p(2×1)-O/Mo(110) (0.5 ML, threefold hollow), C atom (bonded to 2 H and 2 C; one of 2 alike) of intact adsorbed BuNH2, adsorbate coverage of 0.89 per nm² by RPBE ΔSCF on r2SCAN+rVV10 geometries (remark: its lab check passed, but had no case like this; the hole is probably overscreened in this small cell) -> core-level C 1s binding energy (from the Fermi level, calibrated to one measured line) 285.22 eV
gas-phase reaction [Al(OtBu)3]2 → 2 Al(OtBu)3 by PBE0-D3(BJ) (remark: not checked against measurements) -> dissociation enthalpy at 298 K 281.8 kJ/mol, reaction entropy at 298 K and 1 bar 234 J/(mol K)